Calculated properties

B3LYP-D4/C-PCM gives TS3 for Mo–O cleavage by H3PO4 in the MoO3 cluster model MoO2(OH)-OMoO2OH in aqueous solution (4 further explicit waters, etchant at 1 mol/L, a path on which the metal first binds the new group; at this point: Mo-O breaks) a Mo–O distance to the leaving group of 3.049 Å and a modulus of the imaginary frequency ω_i of 73 cm⁻¹.
ωB97X-D3(BJ) predicts that the reactant complex of the gas-phase protolysis MoO2(acac)2 + HN(CH3)2 → MoO2(N(CH3)2)(acac) + Hacac (singlet; Hacac: acetylacetone (enol), acac: acetylacetonate) has a molybdenum–oxygen distance for the bond that the reaction cleaves of 1.94 Å, a bond order (Mayer) of the Mo–O bond broken on going from reactants to products of 0.76, a hydrogen–nitrogen distance for the bond that the reaction cleaves of 1.03 Å, a bond order (Mayer) of the H–N bond broken on going from reactants to products of 0.91, a Mo–N distance (bond formed in the reaction) of 2.36 Å and a Mo-N Mayer bond order (bond formed by the reaction) of 0.39.